{"compound": "Na2TaNbO6", "space_group": "R-3", "method": "PW91", "remark": "doubtful", "average electron effective mass [m0]": 0.48}
{"compound": "ordered Mg0.5Zn0.5O", "space_group": "#156", "system": "(0001) biaxial strain, ε = -3%", "method": "DFT-PBE", "average electron effective mass [m0]": 0.28}
{"compound": "magnesium cadmium zinc oxide MgCdZn4O6", "space_group": "#156", "system": "+1% uniaxial strain parallel to [1-100]", "method": "DFT-PBEsol", "remark": "doubtful: the gap is so narrow that the bands may be inverted", "average electron effective mass [m0]": 0.14}
{"compound": "HfZr2SiO8", "space_group": "P2/m", "system": "on the lattice of HfZr2TiO8", "method": "rSCAN", "average electron effective mass [m0]": 0.89}
{"compound": "Sn3GeSi2N8", "space_group": "Pm", "system": "-3.6% biaxial strain in the (001) plane", "method": "DFT-PBEsol", "average electron effective mass [m0]": 0.24}
{"compound": "ordered Ga0.25Al0.75As", "space_group": "#6", "method": "PBEsol+D3(BJ)", "average electron effective mass [m0]": 0.10}
{"compound": "CdZn2SeTe2", "space_group": "#8", "system": "(010) biaxial strain, ε∥ = +2.4%, ε⊥ = 0", "method": "DFT (r2SCAN)", "average electron effective mass [m0]": 0.10}
{"compound": "NaCl-type strontium sulfide", "system": "at 3 GPa", "method": "TPSS", "average electron effective mass [m0]": 0.40}
{"compound": "ordered GeS0.75Se1.25", "space_group": "#5", "system": "(001) biaxial strain, ε = +1%", "method": "DFT-PBE", "remark": "doubtful", "average electron effective mass [m0]": 0.39}
{"compound": "Cd2ZnSeTe2", "space_group": "P3m1", "method": "DFT-PBE", "average electron effective mass [m0]": 0.06}
{"compound": "NaBO2", "space_group": "P21/c", "method": "DFT (r2SCAN)", "average electron effective mass [m0]": 0.59}
{"compound": "ordered Cd0.875Mg0.125Se", "space_group": "#156", "method": "DFT (LDA)", "average electron effective mass [m0]": 0.06}